First-principles data

r2SCAN+U run on CrPaGe2O8 (I-4m2, no. 119) finished: largest on-site spin moment (sphere-integrated) = 2.58 Bohr magnetons